First-principles data

RPBE on r²SCAN+rVV10 geometries gives a short-circuited NiSi2(111)/AlN(0001)/NiSi2(111) capacitor with a wurtzite film and Si-terminated electrodes (abrupt single-domain model, 8 cation planes across the film, NiSi2 (Fm-3m fluorite) lattice-matched to the film by strain) (remark: the same calculation in HSE06 missed its lab check; the electrode is strained by up to 5.8%; an electrode reconstructed) an electron barrier (interface that the polarization points away from) of 1.52 eV, an electron barrier (interface that the polarization points toward) of 2.46 eV, a hole barrier (interface that the polarization points away from) of 2.85 eV and a hole barrier (interface that the polarization points toward) of 1.91 eV.
ωB97X-D3(BJ) predicts that the transition state of the gas-phase ligand exchange SiH3N(CH3)2 + Zn(C2H5)2 → SiH3CH2CH3 + Zn(N(CH3)2)(C2H5) (singlet path) has a magnitude of the imaginary frequency of 253 cm-1, a Si-Zn distance (additional bond between the two reactants) of 2.59 Å, a Si-Zn Mayer bond order (additional bond between the two reactants) of 0.20 and a total Hirshfeld charge on the first reactant's atoms of -0.10 e.
PBE0-D3(BJ)/SMD//B3LYP-D4 with no outer waters and a literature proton hydration energy predicts that HS2O3⁻ = S2O3²⁻ + H⁺ in water (ligand, in any protonation state: thiosulfate) (remark: the same calculation in ωB97M-V/SMD missed its lab check; the method's mean absolute error on like measurements is 3.8 log units) has a pKa at 25 °C of 10.7.
r²SCAN on r²SCAN+rVV10 geometries predicts that a C atom (bonded to 2 O and C) of intact adsorbed CF3COOH on Mo(110), with half a layer of O in threefold hollows (2×1) (coverage 0.89 per nm²) (remark: at best metastable, as a reacted form is lower) has a Bader charge of C (ground state) of 1.69 e, a Bader charge of C (with the core hole, counting its charge) of 0.44 e and an adsorbate's gain of Bader electrons with the core hole (which overstates the charge transfer) of 1.07.
r²SCAN+rVV10 predicts that wurtzite GaN with Ca on 16.7% of the cation sites and Sn on 16.7% of the cation sites (stress-free, one quasi-random Ga32Ca8Sn8N48 cell, single domain) has a clamped-ion piezoelectric constant e33 of -0.72 C/m², an internal-strain part of the piezoelectric constant e33 of 1.85 C/m² and a clamped-ion elastic constant C33 of 364 GPa.
RPBE//rev-vdW-DF2 gives CH3I(a) → CH3(a) + I(a) on the Cu(111) facet an energy of the transition state relative to the gas-phase reactant of 0.88 eV.
ωB97M-V/C-PCM//B3LYP-D4 gives the aqueous cleavage of the Ge-Si bond of GeH-Si at a corner of a ten-atom cage cut from silicon and capped with H, as on a (111) face, with Si elsewhere (a cluster model of SiGe) by F⁻ (1 M etchant, +3 explicit H2O, direct reaction, no adduct formed) (remark: this method missed its lab check; the change with temperature is unreliable; ωB97M-V's barriers for Ge and SiGe are far above those from measured etch rates) a log10 of the Eyring rate per bond in s⁻¹ (80 °C, 1 mol/L of etchant) of -13.4.
ωB97X-D3(BJ) gives the encounter complex for gas-phase conversion of IrF6 and AlH(CH3)2 into IrHF5 and Al(CH3)2F by ligand exchange (quartet spin state) an entropy at 298 K and 1 bar relative to the separated reactants of -133.3 J/(mol K), a F-Al distance (additional bond between the two reactants) of 1.92 Å, a F-Al Mayer bond order (additional bond between the two reactants) of 0.48, a total Hirshfeld charge on the first reactant's atoms of -0.21 e and a net spin population on the first reactant's atoms of 2.01.